Crystal  Symmetry  Method  Result
BaOsO4Br  C2/m  r2SCAN+rVV10  average Bader volume per Ba atom 25.2 Å3; average Bader volume per Os atom 13.0 Å3; average Bader volume per O atom 17.9 Å3; average Bader volume per Br atom 40.8 Å3
TiRhIrZn  F-43m  r2SCAN  bulk modulus K 231 GPa
InAl2Ge2  P-3m1  r2SCAN  interband imaginary permittivity ε″ at 0.5 eV 15; interband imaginary permittivity ε″ at 0.75 eV 13; interband imaginary permittivity ε″ at 1 eV 23; interband imaginary permittivity ε″ at 1.25 eV 31; interband imaginary permittivity ε″ at 1.5 eV 23; interband imaginary permittivity ε″ at 2 eV 42
Na2AsTe2  P212121  r2SCAN+rVV10  conduction-band effective mass along c 0.71 m_e; electron effective mass along the a axis 0.85 m_e; b-axis electron effective mass 2.9 m_e
Pd8Cu  I4/mmm  r2SCAN  rigidity modulus 52.3 GPa; E-modulus 143 GPa; transverse contraction ratio 0.37; crystallographic density Dx 11.6 g/cm3; bulk modulus (K) 177 GPa; universal anisotropy index A^U 1.4
NpCCl  C2/m  r2SCAN+rVV10  DOS effective mass m*_DOS (holes) 4.6 m_e; effective valence band density of states (300 K) 2.4e+20 per cm³; VB1–VB2 splitting in the spin channel of the VBM 0.00 eV
KCrAs2O7  P-1  r2SCAN+U  distance between the nearest arsenic and oxygen atoms 1.66 Å; distance between the nearest chromium and oxygen atoms 1.97 Å; distance between the nearest potassium and oxygen atoms 2.75 Å
Cs2GeTe4  Pnma  r2SCAN+rVV10  elastic tensor component C11 24.7 GPa; elastic tensor component C12 9.5 GPa; elastic tensor component C13 9.7 GPa; elastic tensor component C22 45.2 GPa; elastic tensor component C23 7.1 GPa; elastic tensor component C33 32.9 GPa
RaGdCuSe3  Cmcm  r2SCAN+rVV10  ⟨q_Bader⟩(Ra) 1.49 e; ⟨q_Bader⟩(Gd) 1.84 e; ⟨q_Bader⟩(Cu) 0.30 e; ⟨q_Bader⟩(Se) -1.21 e
NbWB3  Cmcm  r2SCAN  elastic tensor component C44 236 GPa; elastic tensor component C55 256 GPa; elastic tensor component C66 244 GPa
Sr3Ga2N4  C2/c  HSE06  calculated direct gap Eg^dir 2.74 eV; calculated band gap including spin-orbit coupling 2.74 eV
Y5AsTe4  I4/mmm  r2SCAN+rVV10  ⟨q_Bader⟩(Y) 1.64 e; ⟨q_Bader⟩(As) -2.05 e; ⟨q_Bader⟩(Te) -1.54 e
Mg2RhIn  I-4m2  r2SCAN  real part of the dielectric function at 633 nm 8.8; Im(ε) at 633 nm 23
ZrTi2TaN4  P2/m  r2SCAN  Zr 4d orbital occupancy per atom 2.5; zirconium 4d band centre (filled states only, Fermi level at zero) -4.66 eV; Ti 3d orbital occupancy per atom 2.5; titanium 3d band centre (filled states only, Fermi level at zero) -3.87 eV; Ta 5d orbital occupancy per atom 3.2; tantalum 5d band centre (filled states only, Fermi level at zero) -4.66 eV
Hf4ZrPd  P4/mmm  r2SCAN  worst-axis resistivity scaling figure of merit ρ0 × λ 28.2 ×10⁻¹⁶ Ω m²
Ti2Mo2C3  C2/m  r2SCAN  bulk modulus K 238 GPa
LaNiRhZn  R3m  r2SCAN  reflectivity for light of wavelength 450 nm 55 %; reflectivity for light of wavelength 550 nm 56 %; reflectivity for light of wavelength 633 nm 56 %; reflectivity for light of wavelength 650 nm 57 %
monocalcium aluminate  P21/m  GW (G₀W₀@r2SCAN)  calculated band gap 8.22 eV
BiInSeS2  P21/m  r2SCAN shifted to the HSE06 gap+SOC  principal refractive index at 589 nm (4° from a) 3.50; b-axis refractive index at 589 nm 4.15; refractive index at 589 nm approximately along c* 4.04
C10H15ClCuN2O2S  P-1  r2SCAN+rVV10  atomic volume 9.4 Å^3/atom
IrIn2  I4/mcm  r2SCAN  ΔEf -0.24 eV per atom
Ag5(AsO4)F2  Amm2  r2SCAN shifted to the HSE06 gap  static refractive index n(0) 2.05; ε_inf 4.21; refractive index at a wavelength of 589 nm 2.20; Δn (long-wavelength limit) 0.035; 589 nm birefringence 0.031; energy at which direct absorption first reaches 1 per micrometre 2.18 eV
C16H17ClO4  P-1  r2SCAN+rVV10  hull distance 243 meV atom⁻¹; energy of cohesion 4.83 eV per atom; crystallographic density Dx 1.42 g/cm3
Ti6Sn2Sb  P-62m  r2SCAN  density of states at the Fermi level with spin-orbit coupling 0.47 per eV per atom
Rb2SnF8  C2/m  r2SCAN  atomic volume 18.4 Å^3/atom
CaGaGe  P63/mmc  r2SCAN  average Bader volume per Ca atom 14.4 Å3; average Bader volume per Ga atom 21.9 Å3; average Bader volume per Ge atom 30.1 Å3
BaPtGa4  Cmcm  r2SCAN  average Bader volume per Ba atom 24.4 Å3; average Bader volume per Pt atom 24.1 Å3; average Bader volume per Ga atom 19.7 Å3
MgV3O8  C2/c  HSE06  calculated direct gap Eg^dir 2.95 eV
BaMgPdAl  R3m  r2SCAN  unscreened Drude plasma frequency ħω_p 4.39 eV; lowest unscreened intraband plasma energy over electric-field directions 1.91 eV; lowest-energy plasmon 2.77 eV; width of the transparency window above the plasmon 0.00 eV; Q_LSP (−ε′/ε″) at 633 nm 1.2; solar absorptivity of the opaque material 39 %
ScAsO4·H2O  P-1  r2SCAN+SOC  valence-band spin splitting Δv 0.00 meV; k-linear spin-splitting coefficient of the valence band 0.00 eV Å; energy separation of the spin-split conduction bands 0.00 meV; spin-splitting parameter α of the conduction band 0.00 eV Å
K3AcNp2Se6  C2/m  r2SCAN+rVV10  density of states effective mass for electrons 0.72 m_e; NC (300 K) 1.5e+19 per cm³; E(next same-spin CB) − E(lowest CB) 0.14 eV; energy distance to the bottom of the conduction band of opposite spin 0.32 eV; hole effective mass 1.9 m_e; DOS effective mass m*_DOS (holes) 1.1 m_e
Ba2Ga3Al4Si  P-4m2  r2SCAN  elastic tensor component C11 93.2 GPa; elastic tensor component C12 40.0 GPa; elastic tensor component C13 35.2 GPa; elastic tensor component C33 108 GPa; elastic tensor component C44 54.6 GPa; elastic tensor component C66 38.7 GPa